First-principles data

At the HSE06 ΔSCF on r²SCAN geometries level, an O atom (neighbours Zn at 1.93 Å (which has 4 O), Zn at 1.98 Å (4 O), Zn at 2.05 Å (5 O), In at 2.09 Å (6 O)) in amorphous oxide of In and Zn in the atomic ratio 1:3 (non-defective cell, melt-quench realization 1) (remark: not checked against measurements; a learned potential made the glass) shows an O 1s binding energy relative to the average for oxygen in the defect-free film of 0.07 eV. At the PBEsol ΔSCF on r²SCAN+rVV10 geometries level, an O atom (in C3H7AlO; bonded to C and Al; accepting an H bond from O) of the adsorbed product of the step O-AlMe(OiPr)* + H → O-Al(OiPr)* + CH4 (earlier: AlMe2(OiPr) monomer binds at O-H and loses Me as CH4) on low-cristobalite SiO$_2$ (101) facet terminated by single silanols at 4.9/nm² (adsorbed at a surface density of 0.61 × 10¹⁴ per cm²) (remark: not checked against measurements; the product may have lower forms) shows an O 1s core-electron binding energy shift (ΔCEBE) from O bonded to both C and Al in an isolated (CH3)2AlOCH(CH3)2 molecule of -0.02 eV. At the r2SCAN level, the hydrogen-oxygen pair (H$_{i}$–O$_{i}$) in bixbyite In$_2$O$_3$ (ground-state configuration in each charge state) (remark: not checked against measurements) shows a P$_{min}$ (q = -1, E$_F$ at VBM), lowest principal value of the elastic dipole tensor P$_{ij}$ (P > 0 for expansion) of 7.4 eV, an intermediate principal value of the elastic dipole tensor (positive = expansive) for charge state -1, Fermi level at the VBM of 14.6 eV and a P$_{max}$(q = -1, E$_F$ = E$_{VBM}$), largest eigenvalue of the elastic dipole tensor (positive = expansion) of 14.6 eV. According to r²SCAN + T-matrix and Boltzmann transport, scandium incorporated on the silicon sublattice (ScSi) in 4H-SiC (polytype 4H, cubic (k) Si site, charge state -1, N$_{def}$ = 1E20 cm^-3, direction-averaged, carrier scattering of phonons omitted) (remark: this method missed its lab check on dopants that give free carriers; the defect's scattering is probably a little low) has a phonon thermal conductivity at room temperature with defect-induced force-constant changes but no mass difference of 242 W m-1 K-1. At the r²SCAN-D4/SMD//B3LYP-D4 level, the process HF + GeH(GeH$_3$)(SiH$_3$)$_2$ → GeHF(GeH$_3$)(SiH$_3$) + SiH$_4$ in the aqueous phase (undissociated solutes at 1 mol L⁻¹ in pure water, no explicit solvent molecules) (remark: checked against only a few measurements; the continuum hydrates HF too weakly) shows a Δ$_r$G(25 °C) of -24.6 kJ/mol. At the one-shot HSE06 on r²SCAN+rVV10 orbitals and geometries level, a free-standing (100) film of 8 cation layers cut from body-centred tetragonal (P42/mnm) GaN (pristine surface, indexed using lattice parameters 5.5, 5.5 and 3.2 Å) (remark: not checked against measurements; the k-mesh can miss a band edge) shows an average bulk-based EA of the two surfaces of 3.33 eV. According to r²SCAN-D4//ωB97X-D3(BJ), the reaction SbO$_2$(OH)(g) → SbO$_2$(g) + OH(g) (remark: not checked against measurements) has a ΔE$_{diss}$(0 K) of 2.72 eV. According to r²SCAN+rVV10//rev-vdW-DF2, an adlayer of atomic Si on Ni/Si-terminated NiSi(010) (axes b < a < c) (in-plane cell area 1.16 nm²) (remark: not checked against measurements) has an average formation energy per adsorbate at a coverage of 0.9 nm⁻², relative to gas-phase SiH$_4$ and H$_2$ of -0.50 eV, an average formation energy per adsorbate at a coverage of 3.5 nm⁻², relative to gas-phase SiH$_4$ and H$_2$ of -0.48 eV, an average formation energy per adsorbate at a coverage of 6.9 nm⁻², relative to gas-phase SiH$_4$ and H$_2$ of -0.45 eV and an average formation energy per adsorbate at a coverage of 13.9 nm⁻², relative to gas-phase SiH$_4$ and H$_2$ of -0.32 eV.